Simulation summary

Crystal  Space group  System  Functional  Result
Ga3AlN2As2  Pm  neutral N vacancy (next to 2 Al and 2 Ga), 32-atom cell  HISS  density of states within about 0.4 eV of the Fermi level 0.098 states/eV per atom
Ca3Cu8Ga3 intermetallic  P-1  point defect V_Ca^0 (4-fold site), 28-atom supercell  DFT-LDA  density of states within about 0.4 eV of the Fermi level 0.421 states/eV per atom
L12 Ni3Ge  -  point defect Au_Ni, 4.17% Au doping  r²SCAN  density of states within about 0.4 eV of the Fermi level 0.588 states/eV per atom
HfTi4MoN6  C2/m  neutral O interstitial, 36-atom cell  r²SCAN  density of states within about 0.4 eV of the Fermi level 0.356 states/eV per atom
titanium hafnium niobium carbide (TiHf4NbC6)  P3m1  point defect W_Hf (site 1 of 4), site fraction 1/16  MVS  density of states within about 0.4 eV of the Fermi level 0.184 states/eV per atom
Ni2ZnSn4 intermetallic  C2/m  -  DFT-LDA  density of states within about 0.4 eV of the Fermi level 0.391 states/eV per atom
barium platinum germanide (BaPtGe)  P2_13  -  GGA-PBEsol  density of states within about 0.4 eV of the Fermi level 0.294 states/eV per atom
RuRh2Al3  P4/mmm  In substituting for Al (8-fold site), 1 in 12  r2SCAN+rVV10+SOC  density of states within about 0.4 eV of the Fermi level 0.285 states/eV per atom
Ag7Cu  I4/mmm  neutral Cu-on-Ag antisite (next to 8 Ag and 4 Cu), 32-atom cell  HSE  density of states within about 0.4 eV of the Fermi level 0.239 states/eV per atom
Pt7PdGe3Si5  Pm  point defect V_Si^0 (site 3 of 5), 32-atom supercell  HSE  density of states within about 0.4 eV of the Fermi level 0.184 states/eV per atom
magnesium palladium antimonide (Mg3Pd4Sb)  R-3m  -  r2SCAN+SOC  density of states within about 0.4 eV of the Fermi level 0.290 states/eV per atom
NbS2  -  P substituting for S in a sheet, 1 in 24  DFT-LDA  density of states within about 0.4 eV of the Fermi level 0.402 states/eV per atom
YPt2Al3  P-3m1  neutral N interstitial, 54-atom cell  HSE12s  density of states within about 0.4 eV of the Fermi level 0.288 states/eV per atom
Cu5Si2S7  P1  point defect Ga_Si, site fraction 1/4  HSE  density of states within about 0.4 eV of the Fermi level 0.344 states/eV per atom
Y8FeGa2 intermetallic  C2/m  -  GGA-PBEsol  density of states within about 0.4 eV of the Fermi level 0.976 states/eV per atom; shear modulus (Hill average) 17.51 GPa; Young's modulus (Hill average) 47.52 GPa; Poisson's ratio (Hill average) 0.357; longitudinal speed of sound in a polycrystal 3.800 km/s; transverse speed of sound in a polycrystal 1.791 km/s
tantalum niobium titanium carbide (Ta3Nb2TiC6)  P-1  -  r2SCAN+SOC  density of states within about 0.4 eV of the Fermi level 0.325 states/eV per atom
ordered W1.5Mo1.5Al  R32  -  HSE  density of states within about 0.4 eV of the Fermi level 0.332 states/eV per atom
Hf3Mn2Ir intermetallic  P4/mmm  -  SCAN+rVV10  density of states within about 0.4 eV of the Fermi level 0.684 states/eV per atom; spin polarisation near the Fermi level -45.97 %; largest spin moment on one atom 0.373 μB
W2CoNi4Cu  P4/mmm  -  GGA-PBEsol  density of states within about 0.4 eV of the Fermi level 1.567 states/eV per atom
A15 W3Si  -  point defect V_W^0, 32-atom supercell  HSE  density of states within about 0.4 eV of the Fermi level 0.353 states/eV per atom
Zr8C4O  P-4m2  point defect O_i^0, 26-atom supercell  HSE  density of states within about 0.4 eV of the Fermi level 0.394 states/eV per atom
TaNbGa  Fmm2  -  r²SCAN  density of states within about 0.4 eV of the Fermi level 0.793 states/eV per atom; energy of mixing from Nb2Ga and Ta2Ga in the I4/mmm structure -0.252 meV/atom
Ta5WAu2 intermetallic  P-4m2  -  GGA-PBEsol  density of states within about 0.4 eV of the Fermi level 1.095 states/eV per atom; energy of mixing from W3Au and Ta3Au in the Pm-3n structure -0.217 meV/atom
Ca2IrPtSn4 intermetallic  Amm2  -  GGA-PBEsol  density of states within about 0.4 eV of the Fermi level 0.350 states/eV per atom; shear modulus (Hill average) 37.61 GPa; Young's modulus (Hill average) 97.27 GPa; highest zone-centre vibration of the computed cell 197.8 cm⁻¹; Poisson's ratio (Hill average) 0.293; longitudinal speed of sound in a polycrystal 3.812 km/s
Ba4Mg2RhCu  P-6m2  neutral Rh-on-Mg antisite (next to 3 Rh), 32-atom cell  MS-PBEl  density of states within about 0.4 eV of the Fermi level 0.875 states/eV per atom
iron palladium nickel nitride (FePdNi2N)  P4/mmm  -  HSE  density of states within about 0.4 eV of the Fermi level 0.228 states/eV per atom; spin polarisation near the Fermi level -74.37 %; largest spin moment on one atom 3.152 μB
AlB2-type tantalum diboride  -  -  r2SCAN+SOC  density of states within about 0.4 eV of the Fermi level 0.310 states/eV per atom
Y2GaTe  R-3m  Lu substituting for Y, 1 in 14  r2SCAN+SOC  density of states within about 0.4 eV of the Fermi level 0.432 states/eV per atom
gold indium antimonide (Au3In3Sb)  R-3  -  GGA-PBEsol  density of states within about 0.4 eV of the Fermi level 0.378 states/eV per atom; elastic constant C11 79.61 GPa; elastic constant C12 75.07 GPa; elastic constant C13 50.61 GPa; elastic constant C33 68.31 GPa; elastic constant C44 7.97 GPa
HfCo2Ni2Ga3 intermetallic  P-4m2  -  MS2  density of states within about 0.4 eV of the Fermi level 0.674 states/eV per atom
lanthanum chromium carbide (La2Cr2C3)  C2/m  point defect Cu_Cr, site fraction 1/8  GGA-PBEsol  density of states within about 0.4 eV of the Fermi level 0.665 states/eV per atom
Zr2Br3Cl3  P-62m  neutral Zr-on-Br antisite, 24-atom cell  rVV10  density of states within about 0.4 eV of the Fermi level 0.500 states/eV per atom